triclinic Zn₄In₁₅GaO₄N₁₆ (space group No. 1)
functional: Meep, on r²SCAN+rVV10
193 nm extinction ratio as a wire-grid polarizer: 28.3 dB
pass-axis transmittance of the wire grid at 193 nm: 31 %

monoclinic OsAsSe (space group No. 14)
functional: r²SCAN+rVV10
volume: 18 Å³ per atom

rhombohedral LiPdH₃ (space group No. 167), spin-orbit: if heavy
functional: isotropic Eliashberg theory in r²SCAN
superconducting Tc within the isotropic approximation to Eliashberg theory: 4.3 K

TeO2 (space group P42/mnm)
functional: r²SCAN
magnetization M: 0.0 Bohr magnetons per atom